Computed values

Formula & Symmetry & System & Theory & Remark & Result \\
\hline
Nb2NiSb & P2_1/m, No. 11 & - & PBEsol & - & density of states N(E) averaged over approximately EF ± 0.2 eV 0.773 states/eV per atom; GH 44.67 GPa; isotropic Young's modulus in the Voigt–Reuss–Hill (VRH) scheme 123.6 GPa; νH 0.383; longitudinal wave velocity of the polycrystalline aggregate 5.119 km s⁻¹; transverse elastic wave velocity in the polycrystal 2.229 km s⁻¹ \\
AuInSe2 & R-3m, No. 166 & - & LDA & - & density of states N(E) averaged over approximately EF ± 0.2 eV 0.099 states/eV per atom \\
W2CoNiSi2 & R-3m & - & PBEsol & - & density of states N(E) averaged over approximately EF ± 0.2 eV 0.744 states/eV per atom; GH 67.14 GPa; isotropic Young's modulus in the Voigt–Reuss–Hill (VRH) scheme 182.2 GPa; elastic stiffness constant C11 287.9 GPa; elastic stiffness constant C12 178.7 GPa; elastic stiffness constant C13 171.1 GPa \\
B20 PtAl & - & +1.5% [110] uniaxial strain, lateral dimensions fixed & LDA & - & density of states N(E) averaged over approximately EF ± 0.2 eV 0.214 states/eV per atom \\
Y4CoNi3Sn2 & Cm & - & LDA & - & density of states N(E) averaged over approximately EF ± 0.2 eV 0.688 states/eV per atom \\
Zr4RuSi4 & C2/m, No. 12 & strained +2.4% in shear between [010] and [001] & AM05 & - & density of states N(E) averaged over approximately EF ± 0.2 eV 0.479 states/eV per atom \\
anti-CdI2-type dititanium oxide & - & - & LDA & - & density of states N(E) averaged over approximately EF ± 0.2 eV 0.359 states/eV per atom; mean carrier speed at the Fermi energy 3.829 10⁵ m/s \\
Rh8Co & I4/mmm, No. 139 & - & r2SCAN & doubtful: the run may have ended in a false, metastable or unconverged electronic or spin state & density of states N(E) averaged over approximately EF ± 0.2 eV 1.331 states/eV per atom \\
Ta5Ag & C2/m, No. 12 & - & PBEsol & - & density of states N(E) averaged over approximately EF ± 0.2 eV 0.827 states/eV per atom \\
Y3Pd2In3 & P-62m, No. 189 & - & PBEsol & - & density of states N(E) averaged over approximately EF ± 0.2 eV 0.587 states/eV per atom \\
Mn4Co3Ni & P4/mmm, No. 123 & - & PBEsol+SOC & - & density of states N(E) averaged over approximately EF ± 0.2 eV 0.865 states/eV per atom; maximum local spin moment 3.142 μB; magnitude of the largest atomic orbital magnetic moment 0.043 μB \\
ordered In0.75Al0.25P & R-3m, No. 166 & +3% [0001] uniaxial strain, lateral dimensions fixed & r2SCAN & doubtful & density of states N(E) averaged over approximately EF ± 0.2 eV 0.468 states/eV per atom \\
Ta8V & I4/mmm, No. 139 & - & PBEsol & - & density of states N(E) averaged over approximately EF ± 0.2 eV 1.402 states/eV per atom \\
Zr4N3 & R3m, No. 160 & -1.6% equibiaxial strain in (0001) & LDA & doubtful: the average over energy may be far from the value at the Fermi level itself, and can even change the other way & density of states N(E) averaged over approximately EF ± 0.2 eV 0.589 states/eV per atom \\
TiTa2Si2 & P4/mbm & - & LDA & - & density of states N(E) averaged over approximately EF ± 0.2 eV 0.300 states/eV per atom \\
ZrHf4Co & P4/mmm, No. 123 & under uniaxial strain of +2.4% in the [001] direction & SCAN+rVV10 & - & density of states N(E) averaged over approximately EF ± 0.2 eV 1.091 states/eV per atom \\
CoIn6 & P4/mmm, No. 123 & under uniaxial strain of +1% in the [100] direction & HSE06 & - & density of states N(E) averaged over approximately EF ± 0.2 eV 0.480 states/eV per atom; E_strain 0.541 meV per atom; uniaxial stress (+ tensile, − compressive) 0.671 GPa \\
WIr4 & I4/m, No. 87 & at the lattice parameters of WPt4 & PBEsol & - & density of states N(E) averaged over approximately EF ± 0.2 eV 0.872 states/eV per atom \\
TiZnGa2 & P4/mmm, No. 123 & - & TM & - & density of states N(E) averaged over approximately EF ± 0.2 eV 0.272 states/eV per atom; mean carrier speed at the Fermi energy 6.911 10⁵ m/s \\
W3Si2 & P4/mbm, No. 127 & +2% equibiaxial strain in (001) & r²SCAN+SOC & - & density of states N(E) averaged over approximately EF ± 0.2 eV 0.499 states/eV per atom; E_strain 11.44 meV per atom; average in-plane normal stress (+ tensile, − compressive) 6.032 GPa \\
VW2Si6 & Immm & +1.6% uniaxial strain along [100] & PBEsol & - & density of states N(E) averaged over approximately EF ± 0.2 eV 0.297 states/eV per atom; E_strain 2.680 meV per atom; uniaxial stress (+ tensile, − compressive) 4.233 GPa \\
Sc2PdSi2 & C2/m, No. 12 & under uniaxial strain of +1.2% in the [001] direction & r2SCAN & doubtful: the average over energy may be far from the value at the Fermi level itself, and can even change the other way & density of states N(E) averaged over approximately EF ± 0.2 eV 0.680 states/eV per atom \\
MgCoZn2O6 & R3, No. 146 & under 5 GPa pressure & LDA & doubtful: the average over energy may be far from the value at the Fermi level itself, and can even change the other way & density of states N(E) averaged over approximately EF ± 0.2 eV 0.535 states/eV per atom; spin polarization P close to the Fermi level -40.86 % \\
W2Mo2CrN5 & P3m1 & +1.5% uniaxial strain along [0001] & PBEsol & - & density of states N(E) averaged over approximately EF ± 0.2 eV 0.629 states/eV per atom; E_strain 4.384 meV per atom; uniaxial stress (+ tensile, − compressive) 10.10 GPa \\
Ni5FeCo4 & P4/mmm, No. 123 & - & LDA & - & density of states N(E) averaged over approximately EF ± 0.2 eV 1.490 states/eV per atom; spin polarization P close to the Fermi level -78.02 %; maximum local spin moment 2.721 μB \\
Ge5Si4C & Imm2 & at 10 GPa & GFN1-xTB (tight binding) & - & density of states N(E) averaged over approximately EF ± 0.2 eV 0.091 states/eV per atom \\
Ga3Al2N2Sb3 & I-4m2, No. 119 & - & PBEsol & - & density of states N(E) averaged over approximately EF ± 0.2 eV 0.452 states/eV per atom; elastic stiffness constant C11 21.15 GPa; elastic stiffness constant C12 141.4 GPa; elastic stiffness constant C13 74.24 GPa; elastic stiffness constant C33 90.07 GPa; elastic stiffness constant C44 22.27 GPa \\
W2RuAg & Pmm2, No. 25 & under 4 GPa pressure & PBEsol & - & density of states N(E) averaged over approximately EF ± 0.2 eV 0.715 states/eV per atom; mean carrier speed at the Fermi energy 3.986 10⁵ m/s \\
AuAgPd2In2 & P3m1, No. 156 & +1% equibiaxial strain in (0001) & PBEsol & - & density of states N(E) averaged over approximately EF ± 0.2 eV 0.386 states/eV per atom; average in-plane normal stress (+ tensile, − compressive) 2.598 GPa \\
Co8Pt & I4/mmm, No. 139 & - & r2SCAN & - & density of states N(E) averaged over approximately EF ± 0.2 eV 0.785 states/eV per atom; spin polarization P close to the Fermi level -67.58 %; maximum local spin moment 1.890 μB \\
ZrPd3Ge4 & Pm, No. 6 & - & vdW-DF2 & - & density of states N(E) averaged over approximately EF ± 0.2 eV 0.558 states/eV per atom \\
Y4Co4Ga & C2/m & - & MS-PBEl & - & density of states N(E) averaged over approximately EF ± 0.2 eV 0.897 states/eV per atom \\